formula & symmetry & case & method & nearest-neighbour Br–Al distance, charge state 0 [Å] & Br dopant offset from the lattice site at q = 0 [Å] \\
\hline
Al₄Sb₃As & P4̄3m & Br at the Sb position, ordered phase of the alloy & DD-RSH-CAM & 2.49 & 0.98 \\